[rev-vdW-DF2] SiO₂(101) (α-cristobalite, 4.9 single silanols/nm²), band of the O-H stretch of OH bonded to La (one mode per cell) at the reacting site before the step La-O-H* + HfCl4 → La-O-HfCl3* + HCl (earlier: LaCp3 binds at O-H and loses Cp as CpH, then H2O replaces the grafted group's Cp with OH, releasing CpH (twice)), 1.6 nm² cell (remark: other bonds also changed, which the equation doesn't show): mean length of the stretching bonds = 0.967 Å